Calculated properties

v2-sregTM predicts that Al2PBi (space group I-42d, no. 122) (remark: doubtful) has a me* of 0.33 m_0.